First-principles data

DLPNO-CCSD(T)/CBS//B3LYP-D4 plus ωB97M-V/SMD solvation predicts that aqueous HO₂⁻ oxidation of Si–H in SiH₂(NH₂)-H, a hydrogen-rich nitride or polysilazane cluster model (with 3 extra water molecules treated explicitly, 1 mol L⁻¹ etchant, oxidation via a multistep mechanism) (remark: this method missed its lab check) has a Gibbs energy of the fourth transition state relative to the separated reactants (H-O forms, Si-H breaks and O-O breaks, 25 °C) of 38.0 kJ/mol and a free energy of the product complex with respect to the isolated reactants at 25 °C of -452.8 kJ mol⁻¹.
PBE0-D3(BJ)/SMD//B3LYP-D4 predicts that the reaction of the F⁻ anion with the silicon nitride model compound SiF₃-N(SiH₃)₂ to break the Si–N bond under aqueous conditions (1 extra explicit H2O, 1 M etchant, associative mechanism) (remark: this method missed its lab check; with so few waters the separated reactants lie too high, so the etchant seems too reactive) has a TS4 Gibbs energy ΔG referenced to the separate reactants at 25 °C (Si–N bond rupture) of -53.7 kJ mol⁻¹ and a free energy of the product complex with respect to the isolated reactants at 25 °C of -86.1 kJ mol⁻¹.